{"compound": "Pt2GeNi", "space_group": "Pmn21", "system": "on the lattice of Pt2GeSi", "method": "WC", "density of states within about 0.2 eV of the Fermi energy [states/eV per atom]": 0.874}
{"compound": "rhombohedral Sn2Cu3Ni3", "space_group": "R3m, #160", "system": "under 3 GPa", "method": "DFT (PBEsol)", "density of states within about 0.2 eV of the Fermi energy [states/eV per atom]": 0.442}
{"compound": "tetragonal LaC2", "space_group": "I4/mmm, #139", "method": "DFT (PBEsol)", "density of states within about 0.2 eV of the Fermi energy [states/eV per atom]": 0.326, "average vF [10⁵ m/s]": 7.484, "direction-averaged ωp [eV]": 5.815, "free-carrier plasma energy in the ab plane [eV]": 5.426, "free-carrier plasma energy in the c direction [eV]": 6.523, "bulk resistivity × MFP, directional mean [10⁻¹⁶ Ω m²]": 12.16}
{"compound": "orthorhombic MoTa2CN2", "space_group": "Amm2, #38", "system": "sheared by +3.6% between the [001] and [100] axes", "method": "DFT (PBEsol)", "density of states within about 0.2 eV of the Fermi energy [states/eV per atom]": 0.181, "total energy per atom referenced to zero strain [meV per atom]": 8.386, "stress in shear [GPa]": 6.571}
{"compound": "rhombohedral TiSSe", "space_group": "R3m, #160", "system": "using the MoSSe cell parameters", "method": "DFT-LDA", "density of states within about 0.2 eV of the Fermi energy [states/eV per atom]": 0.477, "average vF [10⁵ m/s]": 2.153}
{"compound": "rhombohedral Ti4WC5", "space_group": "R-3m, #166", "method": "DFT (PBE)", "density of states within about 0.2 eV of the Fermi energy [states/eV per atom]": 0.240}
{"compound": "monoclinic PtTaS4", "space_group": "C2/m, #12", "system": "under 1 GPa", "method": "DFT-LDA", "density of states within about 0.2 eV of the Fermi energy [states/eV per atom]": 0.551}
{"compound": "PbSiGe2", "space_group": "Pmm2", "system": "-0.8% uniaxial strain along [100]", "method": "DFT (PBEsol)", "density of states within about 0.2 eV of the Fermi energy [states/eV per atom]": 0.080, "total energy per atom referenced to zero strain [meV per atom]": 0.479, "uniaxial stress (+ tensile, − compressive) [GPa]": -0.680}
{"compound": "LaIrIn5", "space_group": "P4/mmm", "system": "-0.8% biaxial strain in the (001) plane", "method": "DFT (PBE)", "density of states within about 0.2 eV of the Fermi energy [states/eV per atom]": 0.321, "total energy per atom referenced to zero strain [meV per atom]": 1.315, "mean in-plane stress σ∥ (positive = tensile) [GPa]": -1.071}
{"compound": "monoclinic Al2Mg2Ca", "space_group": "Cm, #8", "system": "using the BaMg2Al2 cell parameters", "method": "DFT (PBEsol)", "density of states within about 0.2 eV of the Fermi energy [states/eV per atom]": 0.444}
{"compound": "eta2-CuAl", "space_group": "C2/m, #12", "method": "DFT-LDA", "density of states within about 0.2 eV of the Fermi energy [states/eV per atom]": 0.199, "ΔE (vs. P-1 phase) [meV per atom]": -0.98}
{"compound": "monoclinic Zr3HfN4", "space_group": "C2/m, #12", "system": "uniaxial [100] strain of -3%", "method": "DFT (r2SCAN)", "density of states within about 0.2 eV of the Fermi energy [states/eV per atom]": 0.301, "total energy per atom referenced to zero strain [meV per atom]": 11.88, "uniaxial stress (+ tensile, − compressive) [GPa]": -10.54}